Calculated properties

Within rev-vdW-DF2, the Al/Rh-terminated (110) face of RhAl with one boron atom substituted at a top-layer aluminum site (remark: this method missed its lab check on pure metals) is found to have a formation energy of substitutional B at the Al site relative to BH3(g) − 3/2 H2(g) and Al(s) of 1.57 eV and an energy of the impurity at this site relative to the same kind of site 4.3 Å deep (negative means more stable here) of -0.16 eV.
the Si-terminated TaSi2(10-12) slab with one Mg atom substituted for Si in its uppermost atomic plane was studied in rev-vdW-DF2 (remark: this method missed its lab check on pure metals), where its reaction energy ΔE for host + Mg(s) → Mg-substituted host + Si(s) equals 0.91 eV and its energy of the impurity at this site relative to the same kind of site 4.2 Å deep (negative means more stable here) equals -0.60 eV.
substitutional Cl at a site 4.4 Å below the Ir(111) surface was studied in r2SCAN+rVV10 on rescaled rev-vdW-DF2 geometries (remark: the same calculation in rev-vdW-DF2 missed its lab check on pure metals), where its substitution energy of Cl for Ir (Cl referenced to gas-phase HCl minus ½ H2, Ir to solid Ir) equals 5.21 eV.
a single S-for-W substitution 5.1 Å under the terminating Si plane of tetragonal WSi2(112) (S relaxes off the site) was studied in RPBE on rescaled rev-vdW-DF2 geometries (remark: the same calculation in rev-vdW-DF2 missed its lab check on pure metals), where its incorporation energy of S in place of W (vs. gaseous H2S less H2 for S, crystalline W for the removed atom) equals 4.61 eV.
Within r2SCAN+rVV10 on rescaled rev-vdW-DF2 geometries, Si-terminated MnP-type RhSi(011) with one Si atom replaced by Al at a depth of 1.4 Å (axes b < a < c) (remark: the same calculation in rev-vdW-DF2 missed its lab check on pure metals) is found to have a reaction energy ΔE for host + Al(s) → Al-substituted host + Si(s) of 0.43 eV and an energy of the impurity at this site relative to the same kind of site 4.2 Å deep (negative means more stable here) of 0.15 eV.
N_Ti defect at a depth of 2.8 Å in Si/Ti-terminated C54-TiSi2(131) (axes a < b < c, N relaxes off the site) was studied in rev-vdW-DF2 (remark: this method missed its lab check on pure metals), where its formation energy of substitutional N at the Ti site relative to NH3(g) − 3/2 H2(g) and Ti(s) equals 3.82 eV and its energy of the impurity at this site relative to the same kind of site 4.6 Å deep (negative means more stable here) equals -0.40 eV.
substitutional Ru at a site 0.7 Å below the Mo(111) surface was studied in RPBE on rescaled rev-vdW-DF2 geometries (remark: the same calculation in rev-vdW-DF2 missed its lab check on pure metals), where its reaction energy ΔE for host + Ru(s) → Ru-substituted host + Mo(s) equals 0.04 eV and its energy of the impurity at this site relative to the same kind of site 5.2 Å deep (negative means more stable here) equals -0.51 eV.
a single Ni-for-Ir substitution 2.3 Å under the mixed Al–Ir termination of IrAl(110) was studied in RPBE on rescaled rev-vdW-DF2 geometries (remark: the same calculation in rev-vdW-DF2 missed its lab check on pure metals), where its E_sub (Ni replacing Ir, vs. solid Ir and FM solid Ni) equals 0.48 eV and its energy of the impurity at this site relative to the same kind of site 4.4 Å deep (negative means more stable here) equals -0.25 eV.